With PET-MAD-S 1.6 (machine-learned potential), we obtain for In3Ga2AlGeSb5 (Fmm2) (middle pair) an interaction energy of the pair (negative for attraction) of -0.017 eV.
With r2SCAN+D3(BJ), we obtain for O substituting for S in TiS (P63/mmc) (1 in 18) a density of states within about 0.4 eV of the Fermi level of 0.585 states/eV per atom.
Calculations on a (100)-oriented tetragonal Bi2AuSr surface (No. 129) (7.1 Å film) with r2SCAN+SOC yield a work function of 3.30 eV.
Calculations on orthorhombic Al2Cu2Pt3Ru (No. 69) with BEEF-vdW (remark: doubtful: the cell and its end members may not have kept one structure) yield an energy of mixing from Pt2CuAl and Ru2CuAl in the P4/mmm structure of 20.73 meV/atom.
Calculations on Ge substituting for Si (site 2 of 3) in Fe11Si5 (Pm-3m) (1 in 10) with DFT (LDA) (remark: doubtful: the average over energy may be far from the value at the Fermi level itself, and can even change the other way) yield a spin polarisation near the Fermi level of 23.19 %.
Calculations on the neutral Mo vacancy (V_Mo) in tetragonal Al12Mo2TiTa (No. 139) (32-atom cell) with r2SCAN+rVV10 yield a density of states within about 0.4 eV of the Fermi level of 0.255 states/eV per atom.
Calculations on tetragonal Al3Co2Nb (No. 123) with DFT-PBEsol yield an elastic constant C33 of 250.2 GPa, an elastic constant C44 of 139.2 GPa, a Poisson's ratio (Hill average) of 0.258, a longitudinal speed of sound in a polycrystal of 7.079 km/s, a transverse speed of sound in a polycrystal of 4.044 km/s and an elastic Debye temperature of 570.2 K.
With DFT (LDA), we obtain for a Mg substitutional on Cu (Mg_Cu) in monoclinic Cu2Ba2SSe2 (No. 12) (1 in 8) a calculated widest gap near the Fermi level of 0.957 eV and a calculated gap between filled and empty levels of 0.000 eV.
With hybrid DFT (HSE06), we obtain for a (110) film of Zr3Fe2Rh (about 9 Å thick ({110} on the underlying cubic axes), with Co for the outermost Fe) (remark: doubtful) a work function of 3.91 eV.
With DFT (r2SCAN), we obtain for triclinic Be4SiGe3P2Sb2As4 (No. 1) a density of 4.537 g/cm³, a mean distance to the nearest neighbour of 2.272 Å, a lattice constant a of 6.655 Å, a lattice constant b of 6.677 Å, a lattice constant c of 7.728 Å and a mean distance from Ge to its 4 nearest neighbours of 2.467 Å.
Calculations on a nanosheet of orthorhombic AlInS2Se (No. 36) (1 layer) with HSE06+D3 yield a cleavage energy of 0.21 J/m².
With MACE-MPA-0 (machine-learned potential), we obtain for cubic Ir4CrV3Ti8 (No. 221) a volume of 14.5 Å³ per atom.
Calculations on a N substitutional on S (N_S) in hexagonal Hf4SeS (No. 187) (1 in 4) with HSE12s yield a density of states within about 0.4 eV of the Fermi level of 0.296 states/eV per atom.
With hybrid DFT (HSE06), we obtain for a Sc substitutional on Hf (Sc_Hf) (site 2 of 3) in trigonal NbTa2Hf3C6 (No. 156) (1 in 9) a substitution energy of 0.58 eV.
With MS1, we obtain for the (11-20) surface of LaAuSi (P-6m2) (4.3 Å film) a density of states within about 0.2 eV of the Fermi level of 0.654 states/eV per atom.
With DFT (r2SCAN), we obtain for a Cu substitutional on Mg (Cu_Mg) in normal spinel magnesium aluminium oxide (12.5% Cu) a net spin moment of the cell of 1 μB and a largest spin moment on one atom of 0.670 μB.
Calculations on neutral Mn on the Au site (Mn_Au) (site 2 of 3) in tetragonal Au7Mn (No. 139) (32-atom cell, Au-rich) with DFT (r2SCAN) (remark: doubtful: it includes the strain energy of another functional's geometry) yield a defect formation energy of -0.12 eV.
With DFT-PBEsol, we obtain for Mn substituting for Ni in CuNiIrS4 (Imma) (1 in 4) a substitution energy of -0.78 eV.
Calculations on a Se substitutional on N (Se_N) (site 2 of 2) in hexagonal tantalum heminitride (No. 162) (1 in 9) with r2SCAN+SOC yield a substitution energy of 5.52 eV.
With DFT-PBEsol, we obtain for a Si substitutional on Bi (Si_Bi) in rhombohedral BiBa3O (No. 166) (1 in 7) a substitution energy of 1.50 eV.
With hybrid DFT (HSE06), we obtain for a P substitutional on Ge (P_Ge) in orthorhombic PdGeS (No. 29) (1 in 8) a substitution energy of 0.46 eV.
With hybrid DFT (HSE06), we obtain for Cd substituting for In (next to 1 In and 11 Pd) in Pd13In3 (Amm2) (1 in 6) a density of states within about 0.4 eV of the Fermi level of 0.479 states/eV per atom.
With r2SCAN+SOC, we obtain for an Ag substitutional on Au (Ag_Au) in L10 CuAu (No. 123) (25% Ag) a density of states within about 0.4 eV of the Fermi level of 0.291 states/eV per atom.
Calculations on a neutral Al-on-Rh antisite in RuRhCoAl (P3m1) (36-atom cell) with DFT (r2SCAN) (remark: doubtful) yield a net spin moment of the cell of 25.18 μB.
Calculations on a (100)-oriented tetragonal Al2Ta3 surface (No. 127) (13.8 Å film) with EAM (force field) yield a surface energy of 1.09 J/m².
Calculations on orthorhombic AuRbCsP (No. 38) with rSCAN yield a calculated widest gap near the Fermi level of 0.944 eV and a calculated gap between filled and empty levels of 0.944 eV.
With DFT-PBEsol, we obtain for triclinic FeTi2O5 (ferrous dititanate) (No. 2) a calculated gap between filled and empty levels of 0.041 eV.
With BLYP, we obtain for SrSn2Te3 (Immm) (remark: doubtful: it includes the strain energy of another functional's geometry) an energy of formation of -0.74 eV per atom.
Calculations on a (110)-oriented cubic Zn2TiMg surface (No. 225) (4.5 Å film) with r2SCAN+D3(BJ) yield a work function of 3.86 eV.
With PET-OMat-S (machine-learned potential), we obtain for a (110)-oriented tetragonal ZnNiRhV surface (No. 99) (3.8 Å film) a surface energy of 1.98 J/m².
With rev-vdW-DF2, we obtain for a W substitutional on Nb (W_Nb) in trigonal NbTaN (No. 164) (1 in 8) a density of states within about 0.4 eV of the Fermi level of 0.450 states/eV per atom.
Calculations on the neutral Nb vacancy (V_Nb) (site 1 of 4) in tetragonal Nb4TaCN4 (No. 107) (50-atom cell, from the pure elements) with r2SCAN+SOC (remark: doubtful: it includes the strain energy of another functional's geometry) yield a defect formation energy of 0.98 eV.